With r2SCAN, we obtain for a palladium substitutional on boron in BN (space group F-43m, No. 216) (remark: this charge state isn't settled) a net atomic charge of Pd from Bader analysis, defect charge state +1 of 0.93 e.
Calculations on Pd on Ti's site in rhombohedral BaTiO3 (space group R3m) with r2SCAN yield a net atomic charge of Pd from Bader analysis, defect charge state +1 of 1.56 e, a net atomic charge of Pd from Bader analysis, defect charge state 0 of 1.49 e, a net atomic charge of Pd from Bader analysis, defect charge state -1 of 1.29 e, a net atomic charge of Pd from Bader analysis, defect charge state -2 of 1.08 e, a net atomic charge of Pd from Bader analysis, defect charge state -3 of 0.78 e and a net atomic charge of Pd from Bader analysis, defect charge state -4 of 0.54 e.
With r²SCAN+rVV10, we obtain for a palladium substitutional on arsenic in alpha-As<sub>2</sub>Se<sub>3</sub> (4e Wyckoff site, 3 Se neighbours, mean distance 2.42 Å) a net atomic charge of Pd from Bader analysis, defect charge state +1 of 0.26 e, a net atomic charge of Pd from Bader analysis, defect charge state 0 of 0.29 e and a net atomic charge of Pd from Bader analysis, defect charge state -3 of 0.06 e.
With r²SCAN+rVV10, we obtain for a top Pd atom (originally bonded to 4 Cl) carrying 2 PEt3 on α-phase PdCl<sub>2</sub>(110) (lateral cell area of 1.55 nm²) a QTAIM charge of the Pd atom of 0.29 e, a total Bader charge of the ligands of 1.02 e, an outward atomic displacement of Pd of 1.68 Å, a shortest palladium–surface bond length of 2.45 Å and a N<sub>b</sub>(Pd–surface), remaining of 2.
Calculations on Pd on Sn's site in Zn2SnO4 (space group P4122) with r2SCAN yield a net atomic charge of Pd from Bader analysis, defect charge state +1 of 1.51 e, a net atomic charge of Pd from Bader analysis, defect charge state 0 of 1.47 e and a net atomic charge of Pd from Bader analysis, defect charge state -1 of 1.24 e.